Compound & System & Theory & Remark & Result \\
\hline
gaseous Bi(SiH3) & name: (silyl)bismuth & binary-encounter-Bethe (BEB) theory on Hartree-Fock orbitals with an ωB97M-V threshold & this method missed its lab check & peak total electron-impact ionization cross section 10.5 Å² \\
gaseous GaMe2(SiCl3) & name: dimethyl(trichlorosilyl)gallium & binary-encounter-Bethe (BEB) theory on G0W0 levels//ωB97X-D3(BJ) & this method missed its lab check & peak total electron-impact ionization cross section 22.8 Å² \\
gaseous SnF4(C2H4) & name: (ethylene)tetrafluorotin & binary-encounter-Bethe (BEB) theory on Hartree-Fock orbitals with an ωB97M-V threshold & this method missed its lab check & peak total electron-impact ionization cross section 10.7 Å² \\
gaseous AsMe2(OtBu) & name: (tert-butoxy)dimethylarsine & binary-encounter-Bethe (BEB) theory on G0W0 levels//ωB97X-D3(BJ) & this method missed its lab check & peak total electron-impact ionization cross section 24.2 Å² \\
gaseous FeMe & name: methyliron & binary-encounter-Bethe (BEB) theory on G0W0 levels//ωB97X-D3(BJ) & not checked against measurements & peak total electron-impact ionization cross section 8.18 Å²; electron energy at the peak of the ionization cross section 80 eV \\
gaseous RuH2(PF3)3 & name: dihydridotris(trifluorophosphine)ruthenium & binary-encounter-Bethe (BEB) theory on G0W0 levels//ωB97X-D3(BJ) & not checked against measurements & peak total electron-impact ionization cross section 24.2 Å²; electron energy at the peak of the ionization cross section 100 eV \\
gaseous ScH & name: scandium monohydride & binary-encounter-Bethe (BEB) theory on G0W0 levels//ωB97X-D3(BJ) & not checked against measurements; a ground state's spin is unsure; spin-contaminated & peak total electron-impact ionization cross section 6.16 Å²; electron energy at the peak of the ionization cross section 50 eV \\
gaseous BaCl2 & name: barium dichloride & binary-encounter-Bethe (BEB) theory on Hartree-Fock orbitals with an ωB97M-V threshold & this method missed its lab check; too low, as an outer core shell is left out & peak total electron-impact ionization cross section 11.9 Å² \\
gaseous AlH(OH)2 & name: hydridodihydroxoaluminium & binary-encounter-Bethe (BEB) theory on Hartree-Fock orbitals with an ωB97M-V threshold & this method missed its lab check & peak total electron-impact ionization cross section 6.40 Å² \\
gaseous NbF5(C2H4) & name: (ethylene)pentafluoroniobium & binary-encounter-Bethe (BEB) theory on G0W0 levels//ωB97X-D3(BJ) & not checked against measurements & peak total electron-impact ionization cross section 14.7 Å²; electron energy at the peak of the ionization cross section 102 eV \\
gaseous SbOBr & name: bromooxoantimony & binary-encounter-Bethe (BEB) theory on Hartree-Fock orbitals with an ωB97M-V threshold & this method missed its lab check & peak total electron-impact ionization cross section 9.24 Å² \\
gaseous PtF6 & name: platinum hexafluoride & binary-encounter-Bethe (BEB) theory on G0W0 levels//ωB97X-D3(BJ) & not checked against measurements & peak total electron-impact ionization cross section 11.8 Å²; electron energy at the peak of the ionization cross section 116 eV \\
gaseous AlCl2(NCO) & name: dichloro(isocyanato)aluminium & binary-encounter-Bethe (BEB) theory on Hartree-Fock orbitals with an ωB97M-V threshold & this method missed its lab check & peak total electron-impact ionization cross section 12.0 Å² \\
gaseous Cu(acac)(PMe3) & name: (acetylacetonato)(trimethylphosphine)copper & binary-encounter-Bethe (BEB) theory on Hartree-Fock orbitals with an ωB97M-V threshold & not checked against measurements; its ionization threshold is unsure & peak total electron-impact ionization cross section 28.2 Å²; electron energy at the peak of the ionization cross section 86 eV \\
gaseous CClBr & name: bromochloromethylene & binary-encounter-Bethe (BEB) theory on Hartree-Fock orbitals with an ωB97M-V threshold & this method missed its lab check & peak total electron-impact ionization cross section 8.67 Å² \\
gaseous Hf(NCO) & name: (isocyanato)hafnium & binary-encounter-Bethe (BEB) theory on G0W0 levels//ωB97X-D3(BJ) & not checked against measurements & peak total electron-impact ionization cross section 11.0 Å²; electron energy at the peak of the ionization cross section 64 eV \\
gaseous HfHF2 & name: difluorohydridohafnium & binary-encounter-Bethe (BEB) theory on G0W0 levels//ωB97X-D3(BJ) & not checked against measurements & peak total electron-impact ionization cross section 7.26 Å²; electron energy at the peak of the ionization cross section 88 eV \\
gaseous In(allyl)3 & name: tris(allyl)indium & binary-encounter-Bethe (BEB) theory on G0W0 levels//ωB97X-D3(BJ) & this method missed its lab check & peak total electron-impact ionization cross section 29.9 Å² \\
gaseous AlCl2(Me-amd) & name: dichloro(N,N'-dimethylacetamidinato)aluminium & binary-encounter-Bethe (BEB) theory on Hartree-Fock orbitals with an ωB97M-V threshold & this method missed its lab check & peak total electron-impact ionization cross section 21.8 Å² \\
gaseous Al(SiH3)3 & name: tris(silyl)aluminium & binary-encounter-Bethe (BEB) theory on G0W0 levels//ωB97X-D3(BJ) & this method missed its lab check & peak total electron-impact ionization cross section 18.3 Å² \\
gaseous HSO2 & name: hydridodioxosulfur & binary-encounter-Bethe (BEB) theory on Hartree-Fock orbitals with an ωB97M-V threshold & this method missed its lab check & peak total electron-impact ionization cross section 5.47 Å² \\
gaseous Pd(MeCp)(allyl) & name: (allyl)(methylcyclopentadienyl)palladium & binary-encounter-Bethe (BEB) theory on Hartree-Fock orbitals with an ωB97M-V threshold & not checked against measurements & peak total electron-impact ionization cross section 26.3 Å²; electron energy at the peak of the ionization cross section 76 eV \\
gaseous SeCl(NiPr2) & name: chloro(diisopropylamido)selenium & binary-encounter-Bethe (BEB) theory on Hartree-Fock orbitals with an ωB97M-V threshold & this method missed its lab check & peak total electron-impact ionization cross section 24.5 Å² \\
gaseous IrF6 & name: iridium hexafluoride & binary-encounter-Bethe (BEB) theory on G0W0 levels//ωB97X-D3(BJ) & not checked against measurements & peak total electron-impact ionization cross section 11.6 Å²; electron energy at the peak of the ionization cross section 117 eV \\